First-principles data

binary-encounter-Bethe (BEB) theory on G0W0 levels//ωB97X-D3(BJ) gives gaseous ZnMe(dmae) (name: (2-dimethylaminoethoxo)(methyl)zinc) (remark: not checked against measurements) a total EI cross section (70 eV) of 20.9 Å², a total EI cross section (100 eV) of 20.9 Å², a total EI cross section (200 eV) of 17.6 Å², a total EI cross section (500 eV) of 11.0 Å² and a total EI cross section (1000 eV) of 6.85 Å².